{"compound": "TaN", "space_group": "P-6m2", "system": "Os migration by the vacancy mechanism, on Ta's site, paired with a vacancy of Ta", "method": "RPBE on r2SCAN geometries", "remark": "not checked against measurements; activation energies built on it missed their lab check", "activation energy for migration within the (001) plane [eV]": 4.15, "upper-bound activation energy for migration in three dimensions [eV]": 4.69, "highest transition-state energy among the impurity hops, referenced to the ground-state impurity–vacancy complex [eV]": 3.57}
{"compound": "θ-Al2O3", "space_group": "C2/m", "system": "diffusion of O-site C via O vacancies, path: the lowest for long-range travel along one line, charge -2", "method": "r²SCAN", "remark": "not checked against measurements", "diffusion barrier [eV]": 3.87}
{"compound": "HfSiO4", "space_group": "I41/amd", "system": "S migration by the vacancy mechanism, path: the lowest for long-range travel, on O's site, paired with a vacancy of O, charge 0", "method": "r²SCAN", "remark": "not checked against measurements", "diffusion barrier [eV]": 4.00, "migration volume (positive if pressure raises the barrier) [Å3]": 3.9, "biaxial strain sensitivity of the activation energy for migration, (001) plane, tension positive [meV/%]": -167, "lower limit over orientations of the slope of hopping barrier versus tensile strain, uniaxial loading along [100] [meV/%]": -251, "largest (most positive) strain coefficient of the migration energy among orientations, under uniaxial tension along [100] [meV/%]": 93}
{"compound": "diffusion of the pair of substitutional Mn and a vacancy on Ti sites in bulk C54 TiSi2", "method": "RPBE", "remark": "not checked against measurements", "migration barrier E_m [eV]": 3.81}
{"compound": "hexagonal NbB2", "space_group": "P6/mmm", "system": "Rh diffusion via vacancies, on Nb's site, paired with a vacancy of Nb", "method": "optB86b-vdW on r2SCAN geometries", "remark": "not checked against measurements; activation energies built on it missed their lab check", "activation energy for migration within the (001) plane [eV]": 4.55, "upper-bound activation energy for migration in three dimensions [eV]": 7.81, "highest transition-state energy among the impurity hops, referenced to the ground-state impurity–vacancy complex [eV]": 1.47}
{"compound": "Hf", "space_group": "P63/mmc", "system": "Au migration by the vacancy mechanism, on Hf's site, paired with a vacancy of Hf", "method": "optB86b-vdW on r2SCAN geometries", "remark": "not checked against measurements", "activation energy for migration within the (001) plane [eV]": 0.78, "upper-bound activation energy for migration in three dimensions [eV]": 0.95, "highest transition-state energy among the impurity hops, referenced to the ground-state impurity–vacancy complex [eV]": 0.78, "solute–vacancy binding enthalpy at 0 K (positive when the pair is bound) [eV]": 0.11}
{"compound": "Ta5N6", "space_group": "P63/mcm", "system": "Nb migration by the interstitial mechanism", "method": "r²SCAN", "remark": "not checked against measurements; the ideal crystal is unstable in this method; may be a little too low, as the path may rely on the cell's periodic images", "activation energy for migration within the (001) plane [eV]": 4.09, "upper-bound activation energy for migration in three dimensions [eV]": 6.58, "highest saddle-point energy along the Nb diffusion path relative to bulk Nb [eV]": 5.51}
{"compound": "trigonal V2N", "space_group": "P-31m", "system": "diffusion of interstitial In", "method": "r²SCAN", "remark": "not checked against measurements", "activation energy for migration within the (001) plane [eV]": 2.38, "upper-bound activation energy for migration in three dimensions [eV]": 3.26, "highest saddle-point energy along the In diffusion path relative to bulk In [eV]": 9.94}
{"compound": "cubic W", "space_group": "Pm-3n", "system": "Li diffusion via vacancies, on W's site, paired with a vacancy of W", "method": "optB86b-vdW on r2SCAN geometries", "remark": "not checked against measurements", "diffusion barrier along [010] [eV]": 2.39, "upper-bound activation energy for migration in three dimensions [eV]": 2.42, "highest transition-state energy among the impurity hops, referenced to the ground-state impurity–vacancy complex [eV]": 1.98, "solute–vacancy binding enthalpy at 0 K (positive when the pair is bound) [eV]": 0.15}
{"compound": "tetragonal Ru2Al3", "space_group": "I4/mmm", "system": "Sc diffusion via vacancies, on Ru's site, paired with a vacancy of Ru", "method": "optB86b-vdW on r2SCAN geometries", "remark": "not checked against measurements; a structure wasn't relaxed in its final electronic state; an upper bound; activation energies built on it missed their lab check", "activation energy for migration within the (001) plane [eV]": 2.94, "upper-bound activation energy for migration in three dimensions [eV]": 8.33, "highest transition-state energy among the impurity hops, referenced to the ground-state impurity–vacancy complex [eV]": 2.36}
{"compound": "hexagonal MoC", "space_group": "P-6m2", "system": "vanadium diffusion via vacancies, on Mo's site, paired with a vacancy of Mo", "method": "PBEsol on r2SCAN geometries", "remark": "not checked against measurements; activation energies built on it missed their lab check", "activation energy for migration within the (001) plane [eV]": 3.03, "upper-bound activation energy for migration in three dimensions [eV]": 3.45, "highest transition-state energy among the impurity hops, referenced to the ground-state impurity–vacancy complex [eV]": 2.45}
{"compound": "hcp Co", "space_group": "P63/mmc", "system": "In migration by the vacancy mechanism, path: the lowest for long-range travel, on Co's site, paired with a vacancy of Co", "method": "GGA-PBEsol", "diffusion barrier [eV]": 1.30}
{"compound": "cubic IrAl", "space_group": "Pm-3m", "system": "Ag diffusion via vacancies, on Ir's site, paired with a vacancy of Ir", "method": "r²SCAN", "remark": "not checked against measurements; the ideal crystal is unstable in this method; an upper bound; activation energies built on it missed their lab check", "activation energy for migration in three dimensions [eV]": 4.80, "highest transition-state energy among the impurity hops, referenced to the ground-state impurity–vacancy complex [eV]": 2.75}
{"compound": "sphalerite-type CdTe", "system": "diffusion of Te-site P via Te vacancies, path: the lowest for long-range travel, charge +1", "method": "r²SCAN", "remark": "not checked against measurements", "diffusion barrier [eV]": 1.77, "migration volume (positive if pressure raises the barrier) [Å3]": -27.5, "biaxial strain sensitivity of the activation energy for migration, (001) plane, tension positive, signed minimum over orientations [meV/%]": -34, "dE_m/dε for in-plane biaxial strain, (001) plane (ε > 0 in tension, max. over orientations) [meV/%]": 180, "lower limit over orientations of the slope of hopping barrier versus tensile strain, uniaxial loading along [110] [meV/%]": -20, "largest (most positive) strain coefficient of the migration energy among orientations, under uniaxial tension along [110] [meV/%]": 96}
{"compound": "rock-salt MgO", "system": "diffusion of interstitial Au, path: the lowest for long-range travel, charge -1", "method": "r²SCAN", "remark": "not checked against measurements", "diffusion barrier [eV]": 0.99}
{"compound": "diffusion of the pair of substitutional Ni and a vacancy on Cu sites along the (211) twin boundary in θ-CuAl2", "method": "RPBE", "remark": "not checked against measurements; a path might leave an antisite behind; may depend on the cell's width; a lower path may exist", "migration energy barrier in the [01-1] direction [eV]": 1.69, "E_a for in-plane migration perpendicular to [01-1] [eV]": 1.69, "lowest-direction migration energy relative to bulk [eV]": 0.42, "migration barrier in the easiest direction minus the bulk's, plus the segregation energy [eV]": -0.03}
{"compound": "beta-SiC", "system": "diffusion of interstitial Mo, path: the lowest for long-range travel, charge +1", "method": "HSE", "remark": "not checked against measurements", "diffusion barrier [eV]": 1.99, "migration volume (positive if pressure raises the barrier) [Å3]": 0.3, "biaxial strain sensitivity of the activation energy for migration, (001) plane, tension positive, signed minimum over orientations [meV/%]": -6, "dE_m/dε for in-plane biaxial strain, (001) plane (ε > 0 in tension, max. over orientations) [meV/%]": -3, "lower limit over orientations of the slope of hopping barrier versus tensile strain, uniaxial loading along [110] [meV/%]": -34, "largest (most positive) strain coefficient of the migration energy among orientations, under uniaxial tension along [110] [meV/%]": 30}
{"compound": "cubic NiAl", "space_group": "Pm-3m", "system": "Sc diffusion via vacancies, on Ni's site, paired with a vacancy of Ni", "method": "PBEsol on r2SCAN geometries", "remark": "not checked against measurements; an upper bound; activation energies built on it missed their lab check", "activation energy for migration in three dimensions [eV]": 2.70, "highest transition-state energy among the impurity hops, referenced to the ground-state impurity–vacancy complex [eV]": 1.05}
{"compound": "tetragonal Ta4N3", "space_group": "I4/mmm", "system": "diffusion of interstitial Os, vacancy-ordered rock-salt structure", "method": "RPBE on r2SCAN geometries", "remark": "not checked against measurements", "activation energy for migration within the (001) plane [eV]": 2.64, "upper-bound activation energy for migration in three dimensions [eV]": 3.30, "highest saddle-point energy along the Os diffusion path relative to bulk Os [eV]": 9.36}
{"compound": "cubic Au", "space_group": "Fm-3m", "system": "Al diffusion via vacancies, on Au's site, paired with a vacancy of Au", "method": "RPBE on r2SCAN geometries", "remark": "not checked against measurements", "activation energy for migration in three dimensions [eV]": 0.34, "highest transition-state energy among the impurity hops, referenced to the ground-state impurity–vacancy complex [eV]": 0.34, "solute–vacancy binding enthalpy at 0 K (positive when the pair is bound) [eV]": 0.05}
{"compound": "CaF2", "space_group": "Fm-3m", "system": "K migration by the interstitial mechanism, path: the lowest for long-range travel, charge +1", "method": "GGA-PBEsol", "remark": "not checked against measurements", "diffusion barrier [eV]": 2.11, "migration volume (positive if pressure raises the barrier) [Å3]": 8.0, "biaxial strain sensitivity of the activation energy for migration, (001) plane, tension positive, signed minimum over orientations [meV/%]": -75, "dE_m/dε for in-plane biaxial strain, (001) plane (ε > 0 in tension, max. over orientations) [meV/%]": -52, "lower limit over orientations of the slope of hopping barrier versus tensile strain, uniaxial loading along [110] [meV/%]": -76, "largest (most positive) strain coefficient of the migration energy among orientations, under uniaxial tension along [110] [meV/%]": 49}
{"compound": "hexagonal Ti2AlN", "space_group": "P63/mmc", "system": "diffusion of interstitial Fe", "method": "r²SCAN", "remark": "not checked against measurements", "activation energy for migration within the (001) plane [eV]": 0.30, "upper-bound activation energy for migration in three dimensions [eV]": 5.22, "highest saddle-point energy along the Fe diffusion path relative to bulk Fe [eV]": 2.47}
{"compound": "hexagonal Ti5Si3", "space_group": "P63/mcm", "system": "Y diffusion via vacancies, on Ti's site, paired with a vacancy of Ti", "method": "RPBE on r2SCAN geometries", "remark": "not checked against measurements; an upper bound; activation energies built on it missed their lab check", "diffusion barrier along [001] [eV]": 2.62, "upper-bound activation energy for migration in three dimensions [eV]": 3.92, "highest transition-state energy among the impurity hops, referenced to the ground-state impurity–vacancy complex [eV]": 1.57}
{"compound": "tetragonal Ti2CN", "space_group": "I41/amd", "system": "diffusion of Ti-site Au via Ti vacancies, an ordered alloy", "method": "r²SCAN", "remark": "not checked against measurements; activation energies built on it missed their lab check", "diffusion barrier along [010] [eV]": 3.10, "upper-bound activation energy for migration in three dimensions [eV]": 3.34, "highest transition-state energy among the impurity hops, referenced to the ground-state impurity–vacancy complex [eV]": 1.65}